crystal & case & functional & remark & result \\
\hline
amorphous gallium zinc oxide with an atomic Ga:Zn ratio of 5:1 & Ga atom (bonded to 5 O at 1.84 to 2.06 Å), quenched sample no. 5, free of defects & r²SCAN with semicore states & such values missed their lab check; a learned potential made the glass & ⁷¹Ga QCC (C_Q) 10.2 MHz \\
amorphous indium gallium oxide with an atomic In:Ga ratio of 1:2 & Ga atom (bonded to 4 O; 2.56 Å from the defect) at an O vacancy holding one H (charge +1; as H on metal; the missing O was bonded to 1 In and 2 Ga; nearest metals Ga at 1.7 Å, In at 2.0 Å, Ga at 2.6 Å, Ga at 3.3 Å and In at 3.4 Å) & HSE06 on r²SCAN geometries & such values missed their lab check; a learned potential made the glass & ⁷¹Ga QCC (C_Q) 34.0 MHz \\
amorphous In-Ga-Zn-O (In:Ga:Zn = 2:3:1) & Ga atom (neighbours O at 1.85, 1.86, 1.93 and 1.94 Å; H at 1.87 Å; nearest metal Zn at 2.86 Å; 1.87 Å from the defect) at interstitial H (charge -1; as H on metal; nearest metals Ga at 1.9 Å, In at 1.9 Å, Ga at 3.0 Å, Ga at 3.2 Å and Ga at 3.3 Å) & DFT (r2SCAN) & such values missed their lab check; a learned potential made the glass; usually not the lowest form at this charge & ⁷¹Ga QCC (C_Q) -21.6 MHz; quadrupolar asymmetry 0.68 \\
amorphous gallium zinc oxide with an atomic Ga:Zn ratio of 2:1 & Ga atom (bonded to 4 O; 3.43 Å from the defect) at interstitial H (charge -1; as H on metal; nearest metals Ga at 1.6 Å, Ga at 2.7 Å, Zn at 2.8 Å, Zn at 3.0 Å and Ga at 3.0 Å) & HSE06 on r²SCAN geometries & such values missed their lab check; a learned potential made the glass; usually not the lowest form at this charge; includes a lasting rearrangement of the glass & ⁷¹Ga QCC (C_Q) -15.6 MHz \\
amorphous In-Ga oxide (In:Ga = 1:5) & Ga atom (bonded to 5 O; 2.84 Å from the defect) at interstitial H (charge -1; as H on metal; nearest metals Ga at 1.6 Å, Ga at 2.3 Å, Ga at 2.4 Å, Ga at 2.8 Å and Ga at 3.0 Å) & HSE06 on r²SCAN geometries & such values missed their lab check; a learned potential made the glass; usually not the lowest form at this charge & ⁷¹Ga QCC (C_Q) 15.2 MHz \\
amorphous In-Ga-Zn oxide (In:Ga:Zn = 1:4:1) & Ga atom (bonded to 4 O; 3.73 Å from the defect) at interstitial H (charge +1; as a hydroxyl; nearest metals Ga at 2.3 Å, Ga at 2.4 Å, Zn at 2.5 Å, Zn at 2.6 Å and Ga at 3.1 Å) & DFT (r2SCAN) & such values missed their lab check; a learned potential made the glass & ⁷¹Ga QCC (C_Q) -11.8 MHz; quadrupolar asymmetry 0.52 \\
amorphous gallium zinc oxide with an atomic Ga:Zn ratio of 1:1 & Ga atom (neighbours O at 1.81, 1.82 and 1.88 Å; H at 1.60 Å; nearest metal Ga at 3.14 Å; 1.6 Å from the defect) at interstitial H (charge -1; as H on metal; nearest metals Ga at 1.6 Å, Zn at 1.7 Å, Zn at 2.7 Å, Ga at 2.7 Å and Ga at 3.2 Å) & LAK on r²SCAN geometries & such values missed their lab check; a learned potential made the glass; usually not the lowest form at this charge; includes a lasting rearrangement of the glass; the sign means little, as η is near 1 & ⁷¹Ga QCC (C_Q) 13.3 MHz; quadrupolar asymmetry 0.93 \\
Ga₂O₃ (amorphous) & Ga atom (bonded to 4 O at 1.83 to 1.91 Å) (the lower in coupling of 2 such), quenched sample no. 6, free of defects & r²SCAN with semicore states & such values missed their lab check; a learned potential made the glass & ⁷¹Ga QCC (C_Q) 26.2 MHz \\